CaFeSn(PO4)3 (R3c, #161) was studied in r2SCAN+U, where its isochoric specific heat capacity (298 K) equals 0.594 J g⁻¹ K⁻¹.
Within r2SCAN+U, FeIn(BO3)2 (R-3, #148) is found to have an isochoric specific heat capacity (298 K) of 0.542 J g⁻¹ K⁻¹.
Within DFT (r2SCAN), MgZn2O3 (Cc, #9) is found to have an isochoric specific heat capacity (298 K) of 0.569 J g⁻¹ K⁻¹.
Cs2Sn3Sb2S10 (P21/c, #14) was studied in r2SCAN+rVV10, where its isochoric specific heat capacity (298 K) equals 0.330 J g⁻¹ K⁻¹.
Na2H2P2O6·6H2O (C2/c) was studied in r2SCAN+rVV10, where its isochoric specific heat capacity (298 K) equals 1.22 J g⁻¹ K⁻¹.
Th2S3-type Ti2O3 was studied in r2SCAN+U, where its isochoric specific heat capacity (298 K) equals 0.638 J g⁻¹ K⁻¹.
BaSm2S4 (Pnma) was studied in r2SCAN+rVV10, where its isochoric specific heat capacity (298 K) equals 0.289 J g⁻¹ K⁻¹.
parsonsite (Pb2UO2(PO4)2) was studied in DFT (r2SCAN), where its isochoric specific heat capacity (298 K) equals 0.304 J g⁻¹ K⁻¹.